Simulation summary

tin disulfide (SnS2) (space group I4_1/amd), substitutional Na on the Sn site (Na_Sn), 1 of 8 replaced by LAK (remark: doubtful: it includes the strain energy of another functional's geometry) => substitution energy E_sub 1.6 eV
Ti2TaNi2Al5 (space group P4/mbm), neutral Al vacancy (V_Al) (next to 4 Al, 4 Ni and 4 Ti), pure-element reservoirs, 40-atom supercell by MACE-MPA-0 (machine-learned potential) => formation enthalpy 1.2 eV